Computed values

β-Y2Si2O7, small hole polaron / r2SCAN / trapping energy E_trap: 0.96 eV / trap level above the valence band edge: 2.56 eV / lattice deformation energy: 1.60 eV
Mg4TeSe2S [P-4m2], electron self-trapping / r2SCAN+rVV10 (remark: no self-trapped carrier was found) / trapping energy E_trap: 0.00 eV
PdB2O4 [I-42d], small hole polaron / r2SCAN / trapping energy E_trap: 0.01 eV / trap level above the valence band edge: 0.35 eV / lattice deformation energy: 0.34 eV
AgMg2InSe4 [I-42m], electron self-trapping / r2SCAN+rVV10 (remark: no self-trapped carrier was found) / trapping energy E_trap: 0.00 eV